crystal  system  method  remark  core-level C 1s binding energy (from the vacuum level of the adsorbate-free surface, calibrated to one measured line) [eV]
α-cristobalite SiO2(101) with 4.9 single silanols per nm²  C atom (in C3H7AlO; bonded to 3 H and C; one of 2 alike) of the adsorbed product of the step O-AlMe(OiPr)* + H → O-Al(OiPr)* + CH4 (earlier: AlMe2(OiPr) monomer binds at O-H and loses Me as CH4), coverage 0.61 per nm²  r2SCAN ΔSCF on r2SCAN+rVV10 geometries  its lab check passed, but had no case like this; the product may have lower forms  289.94